Computed values

r2SCAN predicts that LaMgSn2 [I-42m] has a single-axis rms displacement u_rms (La, 0 K) of 0.037 Å, a single-axis rms displacement u_rms (Mg, 0 K) of 0.071 Å and a single-axis rms displacement u_rms (Sn, 0 K) of 0.041 Å. r2SCAN predicts that BaCa2MgSi2O8 [P-3] has a single-axis rms displacement u_rms (Ba, 0 K) of 0.038 Å, a single-axis rms displacement u_rms (Ca, 0 K) of 0.049 Å, a single-axis rms displacement u_rms (Mg, 0 K) of 0.048 Å, a single-axis rms displacement u_rms (Si, 0 K) of 0.040 Å and a single-axis rms displacement u_rms (O, 0 K) of 0.059 Å. r²SCAN+rVV10 gives Sr4Te3Se [P2/c] a single-axis rms displacement u_rms (Sr, 0 K) of 0.045 Å, a single-axis rms displacement u_rms (Te, 0 K) of 0.040 Å and a single-axis rms displacement u_rms (Se, 0 K) of 0.046 Å. r2SCAN predicts that Sr3Sc(BO3)3 [R-3] has a single-axis rms displacement u_rms (Sr, 0 K) of 0.040 Å, a single-axis rms displacement u_rms (Sc, 0 K) of 0.040 Å, a single-axis rms displacement u_rms (B, 0 K) of 0.053 Å and a single-axis rms displacement u_rms (O, 0 K) of 0.059 Å. r2SCAN predicts that CsNa3Li12Ge4O16 [I4/m] has a single-axis rms displacement u_rms (Cs, 0 K) of 0.040 Å, a single-axis rms displacement u_rms (Na, 0 K) of 0.077 Å, a single-axis rms displacement u_rms (Li, 0 K) of 0.082 Å, a single-axis rms displacement u_rms (Ge, 0 K) of 0.037 Å and a single-axis rms displacement u_rms (O, 0 K) of 0.061 Å. r2SCAN gives scheelite-type lithium scandium tetrafluoride a single-axis rms displacement u_rms (Li, 0 K) of 0.082 Å, a single-axis rms displacement u_rms (Sc, 0 K) of 0.042 Å and a single-axis rms displacement u_rms (F, 0 K) of 0.061 Å. r²SCAN+rVV10 predicts that Lu2CAt2 [P-3m1] has a single-axis rms displacement u_rms (Lu, 0 K) of 0.033 Å, a single-axis rms displacement u_rms (C, 0 K) of 0.064 Å and a single-axis rms displacement u_rms (At, 0 K) of 0.034 Å. r2SCAN predicts that La2P3N7 [C2/c] has a single-axis rms displacement u_rms (La, 0 K) of 0.031 Å, a single-axis rms displacement u_rms (P, 0 K) of 0.037 Å and a single-axis rms displacement u_rms (N, 0 K) of 0.052 Å. r²SCAN+rVV10 gives MgHg2CdTe4 [I-42m] a single-axis rms displacement u_rms (Mg, 0 K) of 0.064 Å, a single-axis rms displacement u_rms (Hg, 0 K) of 0.049 Å, a single-axis rms displacement u_rms (Cd, 0 K) of 0.050 Å and a single-axis rms displacement u_rms (Te, 0 K) of 0.044 Å. r2SCAN gives NZP-type CsHf2(PO4)3 a single-axis rms displacement u_rms (Cs, 0 K) of 0.048 Å, a single-axis rms displacement u_rms (Hf, 0 K) of 0.028 Å, a single-axis rms displacement u_rms (P, 0 K) of 0.038 Å and a single-axis rms displacement u_rms (O, 0 K) of 0.060 Å. r2SCAN gives potassium chlorate phase II a single-axis rms displacement u_rms (K, 0 K) of 0.067 Å, a single-axis rms displacement u_rms (Cl, 0 K) of 0.053 Å and a single-axis rms displacement u_rms (O, 0 K) of 0.079 Å. r²SCAN+U gives K2MnNb6Cl18 [R-3] a single-axis rms displacement u_rms (K, 0 K) of 0.083 Å, a single-axis rms displacement u_rms (Mn, 0 K) of 0.052 Å, a single-axis rms displacement u_rms (Nb, 0 K) of 0.035 Å and a single-axis rms displacement u_rms (Cl, 0 K) of 0.056 Å. r²SCAN+rVV10 predicts that Ca2ZnBiAs [P21/m] has a single-axis rms displacement u_rms (Ca, 0 K) of 0.058 Å, a single-axis rms displacement u_rms (Zn, 0 K) of 0.052 Å, a single-axis rms displacement u_rms (Bi, 0 K) of 0.038 Å and a single-axis rms displacement u_rms (As, 0 K) of 0.045 Å. r²SCAN+rVV10 gives GaRhSe3 [Pnma] a single-axis rms displacement u_rms (Ga, 0 K) of 0.044 Å, a single-axis rms displacement u_rms (Rh, 0 K) of 0.034 Å and a single-axis rms displacement u_rms (Se, 0 K) of 0.041 Å. r2SCAN gives pyrochlore indium germanate a single-axis rms displacement u_rms (In, 0 K) of 0.037 Å, a single-axis rms displacement u_rms (Ge, 0 K) of 0.032 Å and a single-axis rms displacement u_rms (O, 0 K) of 0.053 Å. r²SCAN+U gives Mg3Cr2Si3O12 garnet a single-axis rms displacement u_rms (Mg, 0 K) of 0.061 Å, a single-axis rms displacement u_rms (Cr, 0 K) of 0.035 Å, a single-axis rms displacement u_rms (Si, 0 K) of 0.039 Å and a single-axis rms displacement u_rms (O, 0 K) of 0.054 Å.